Calculated properties

We ran GGA-PBE on the (10-10) surface of TaN (P-62m) (7.5 Å film) (remark: doubtful: it includes the strain energy of another functional's geometry) and found that its surface energy γ is 2.9 J/m².
When Fe (Im-3m) is measured, the mean surface energy is 1.95 J/m² (in ultra high vacuum or helium). When a (001)-oriented Fe surface (Fm-3m, #225) (8.5-Å-thick slab) is calculated with GGA-PBE (remark: doubtful: it includes the strain energy of another functional's geometry), the surface energy γ is 3.6 J/m².
When a (010)-oriented TaW surface (Cmmm, #65) (4.6-Å-thick slab) is calculated with WC (remark: doubtful: it includes the strain energy of another functional's geometry), the surface energy γ is 3.0 J/m².
When a (110)-oriented chalcopyrite CuGaSe₂ surface (6.0-Å-thick slab) is calculated with rev-vdW-DF2 (remark: doubtful: it includes the strain energy of another functional's geometry), the surface energy γ is 0.5 J/m².
When the (100) surface of ZrTiGe2Si2 (C2) (6.6 Å film) is calculated with GGA-PBE, the surface energy γ is 1.5 J/m².
When a (100)-oriented TiW₃ surface (C2/m, #12) (4.5-Å-thick slab) is calculated with EAM (force field), the surface energy γ is 2.2 J/m².
We ran PET-OMat-S (machine-learned potential) on a (100)-oriented ε-Ag₃Sn surface (Pmmn, #59) (7.3-Å-thick slab) and found that its surface energy γ is 0.6 J/m².
We ran DFT-LDA on the (110) surface of gamma-TiCu (P4/nmm) (6.6 Å film) (remark: doubtful: it includes the strain energy of another functional's geometry) and found that its surface energy γ is 2.2 J/m².